First-principles data

Crystal; Symmetry; Functional; Remark; FeNi2O4–FeCo2O4 mixing energy (Fd-3m endmembers as reference) [meV atom⁻¹]
Ni3CoFe2O8; R-3m, rhombohedral; PET-OMat-S (machine-learned potential); doubtful: the cell and its end members may not have kept one structure; -35.44